Formula  Space group  Theory  Calculated bandgap [eV]  measured
Cu3BrCl2  I-4m2  HSE06 hybrid DFT  2.4  -
Cs1 N1 Zn1  Cmcm, orthorhombic  r2SCAN meta-GGA  0.9  -
Sb1 Se2 Te1 Tl3  Cm, monoclinic  r2SCAN+rVV10  0.8  -
rock-salt lithium fluoride  -  an optimally tuned hybrid  15.2  band gap 13.6 eV (direct, at zone centre)
Rb7Mn2F11  I4/mmm  r2SCAN meta-GGA  2.9  -
Hg2 Pd3 Se6 V1  P3̄m1, trigonal  r2SCAN meta-GGA  0.0  -
Fe1 Mn3 N1  Pm3̄m, cubic  r2SCAN meta-GGA  0.0  -
La3 Mg1  Pm3̄m, cubic  r2SCAN meta-GGA  0.0  -
B1 Ba1 Na1 O3  C2/m, monoclinic  HSE06 hybrid DFT  5.5  -
B4 Li2 Mg5 N8  I222, orthorhombic  r2SCAN meta-GGA  3.0  -
zirconium nitride iodide  R3̄m, rhombohedral  HSE06 hybrid DFT  1.4  -
Li7 Mg1 N3  Amm2, orthorhombic  HSE06 hybrid DFT  1.5  -
Cr2 O8 V1 W1  C2/m, monoclinic  PBE+U  0.5  -
LuO(OH)  Pnma  r2SCANh  5.8  -
Cu3 Li3 O8 V2  C2/c, monoclinic  DD-r2SCANH with spin-orbit coupling  2.6  -
lithium sodium carbonate  P6̄2m, hexagonal  r2SCAN meta-GGA  5.0  -